Computed values

compound & system & method & remark & vertical (0 → -1) level relative to the valence band maximum of 4H-SiC [eV] & Franck-Condon relaxation energy in charge state -1 after the vertical transition from 0 [eV] & vertical (-1 → 0) level relative to the valence band maximum of 4H-SiC [eV] & Franck-Condon relaxation energy in charge state 0 after the vertical transition from -1 [eV] & ΔQ (0/-1) [amu^½ Å] \\
\hline
unsaturated bond on a C atom bonded to three Si atoms, close to the interface of SiO$_2$ on 4H-SiC(11$\bar{2}$0) & d = 0.9 Å into 4H-SiC from interface 2 & HSE & one site in one model; this method failed its lab check & 2.58 & 0.64 & 1.29 & 0.64 & 1.4 \\